First-principles data

rock-salt magnesium monoxide, S substituting for O (S_O), total magnetic moment 1 μB for q = +1 and 0 μB for q = 0
functional: HSE06
charge-state transition level (0/+1) referenced to the VBM: 0.60 eV
charge-state transition level (0/+1) under the CBM: 5.94 eV

wurtzite AlN (space group P63mc), Mg on Al's site
functional: HSE06
remark: the host's gap may be too narrow; not checked against measurements
charge-state transition level (−1/0) referenced to the VBM: 0.67 eV
charge-state transition level (−1/0) under the CBM: 4.92 eV
observed: AlN (P63mc): defect level above the valence band 630 meV (for Mg, acceptor); AlN (wurtzite, P63mc): defect level above the valence band 510 meV, or 0.51 eV (for Mg, acceptor activation energy)

α-trisilicon tetranitride (space group No. 159), interstitial Ag (Ag_i)
functional: DD-RSH-CAM
remark: a lower state may be missing; less sure for a partly filled d or f shell; a charge may not be stable; this method missed its lab check
charge-state transition level (0/+1) referenced to the VBM: 5.70 eV
charge-state transition level (0/+1) under the CBM: 1.55 eV
charge-state transition level (−1/0) referenced to the VBM: 5.77 eV
charge-state transition level (−1/0) under the CBM: 1.48 eV

A-lanthanum(III) oxide, interstitial C (C_i)
functional: r2SCAN with HSE06 band edges
remark: r2SCAN misplaces the host's 4f levels; a lower state may be missing; the host's gap may be too narrow
charge-state transition level (0/+4) referenced to the VBM: 2.83 eV
charge-state transition level (0/+4) under the CBM: 2.46 eV

monoclinic hafnium dioxide, Rh substituting for Hf (Rh_Hf), net magnetization 1 μB (q = -2), 0 μB (q = -3), metastable geometry for q = -3
functional: DD-r2SCAN
charge-state transition level (−3/−2) referenced to the VBM: 5.39 eV
charge-state transition level (−3/−2) under the CBM: 1.19 eV

silicon carbodiimide nitride (space group No. 41), As substituting for Si (As_Si)
functional: DD-RSH-CAM
remark: this method missed its lab check
charge-state transition level (−1/+1) referenced to the VBM: 3.72 eV
charge-state transition level (−1/+1) under the CBM: 3.74 eV

in-layer Fe interstitial defect in free-standing ML 2H-MoS2
functional: r2SCAN+rVV10 + spin-orbit coupling
remark: the same atoms are lower as another defect; such values missed their lab check
charge-state transition level (+1/+2) referenced to the VBM: -0.54 eV
charge-state transition level (+1/+2) under the CBM: 2.26 eV
defect level ε(+2/+1) with respect to the vacuum level: -6.66 eV
charge-state transition level (0/+1) referenced to the VBM: 0.76 eV
charge-state transition level (0/+1) under the CBM: 0.96 eV
defect level ε(+1/0) with respect to the vacuum level: -5.36 eV

N_O in amorphous In-Ga-Zn-O (In:Ga:Zn = 2:2:1), O site, original bond lengths 1.83 Å (Ga), 1.99 Å (Zn), 2.18 Å (In)
functional: HSE06
remark: a learned potential made the glass; not checked against measurements, and a related check on crystals missed; one site in one model
charge-state transition level (−1/+1) referenced to the VBM: 1.62 eV

wurtzite gallium mononitride, As substituting for N (As_N), most stable geometry for each charge state
functional: DD-r2SCAN
remark: not checked against measurements
charge-state transition level (0/+1) referenced to the VBM: 0.65 eV
∂(ε(+1/0) − E_VBM)/∂P: 1 meV/GPa
pressure coefficient of the (+1/0) transition level relative to the conduction band, as depth below the CBM: 37 meV/GPa
observed: GaN (P63mc): defect level above the valence band 0.6 eV (for As, donor-like state, approximate value)

α-tin(II) oxide, Ta substituting for Sn (Ta_Sn)
functional: DD-RSH-CAM
remark: an unsure finite-size correction; spin-orbit coupling matters here, and is left out; less sure for a partly filled d or f shell; a charge may not be stable; the host's gap may be too wide; this method missed its lab check
charge-state transition level (+1/+2) referenced to the VBM: 0.18 eV
charge-state transition level (+1/+2) under the CBM: 0.32 eV

3C-SiC (space group F-43m), Na on C's site
functional: G0W0 from r2SCAN + r2SCAN relaxation energies
remark: an unsure finite-size correction; not converged with the cell's size; not checked against measurements
charge-state transition level (+2/+3) referenced to the VBM: 1.03 eV

N-doped amorphous Ga-Zn-O (one N_O, Ga:Zn = 2:1), site: O, original bonds: O–Ga 1.89 Å, O–Ga 1.93 Å, O–Ga 1.96 Å
functional: r2SCAN
remark: a learned potential made the glass; not checked against measurements, and a related check on crystals missed; one site in one model; includes a lasting rearrangement of the glass
charge-state transition level (−1/+1) referenced to the VBM: 0.32 eV